crystal; space group; system; functional; result
(001) indium surface; I4/mmm; t_film = 4.6 Å; PBE; "average nearest-neighbor distance 3.293 Å; slab thickness between the outermost nuclei 2.197 Å"
As2 Pb1 Si1; R3m; nanosheet, number of layers: 1; PBE+D3(BJ); "average nearest-neighbor distance 2.460 Å; distance between the outermost atomic planes 4.870 Å; unit-cell parameter a 3.899 Å"
(11-20) ordered ZnS0.5Te0.5 surface; R3m; t_film = 6.1 Å; PBEsol; "average nearest-neighbor distance 2.352 Å; slab thickness between the outermost nuclei 4.689 Å; shortest interatomic distance d_min 2.249 Å"
(0001) intermetallic WRh3 surface; P63/mmc; t_film = 4.4 Å; PBE; "average nearest-neighbor distance 2.524 Å; slab thickness between the outermost nuclei 2.172 Å; shortest interatomic distance d_min 2.524 Å"
(110) beta′-AgCd surface; -; t_film = 11.7 Å; PBEsol; "average nearest-neighbor distance 2.858 Å; slab thickness between the outermost nuclei 9.629 Å; shortest interatomic distance d_min 2.840 Å"
hafnium tin sulfide (HfSnS4); Imma; (110) surface plane, t_film = 5.1 Å; PBEsol; "average nearest-neighbor distance 2.399 Å; slab thickness between the outermost nuclei 3.490 Å; shortest interatomic distance d_min 2.367 Å"
platinum palladium silicide (PtPdSi2); Pmn21; (100) surface plane, t_film = 5.3 Å; PBE; "average nearest-neighbor distance 2.408 Å; slab thickness between the outermost nuclei 3.375 Å; shortest interatomic distance d_min 2.391 Å"
(001) wolframite-type scandium tantalate surface; -; t_film = 5.2 Å; PBE; "average nearest-neighbor distance 1.907 Å; slab thickness between the outermost nuclei 4.250 Å; shortest interatomic distance d_min 1.836 Å"